formula & system & theory & selectivity \\
\hline
SiO2 (ATO, 207 K, 6 bar) & binary Kr/Ar, y_Kr = 10% & VASP (PBE-D3) & 31.9 \\
cancrinite-type AlPO4 at 5 bar and 350 K & SF6 diluted to 10% in N2 & VASP (PBE-D3) & 188 \\
zeolitic GeO2 (IZA code STF) under 8 bar at 395 K & SF6 diluted to 10% in N2 & VASP (PBE-TS) & 561 \\